Calculated properties

At the DFT-r2SCAN level, A15 V₃Au shows a DOS(E_F) (with SOC) of 1.20 per eV per atom. At the DFT-r2SCAN level, Zr₃Co₈Pt in R3m, No. 160 shows a DOS(E_F) (with SOC) of 0.82 per eV per atom and a cohesion energy calculated with SO coupling of 5.20 eV atom⁻¹. At the DFT-r2SCAN level, Y₂PtGa₁₀ in I4/mmm, No. 139 shows a DOS(E_F) (with SOC) of 0.21 per eV per atom. At the r2SCAN+U level, Cu₂SbF₈ in C2/m, No. 12 shows a DOS(E_F) (with SOC) of 0.16 per eV per atom.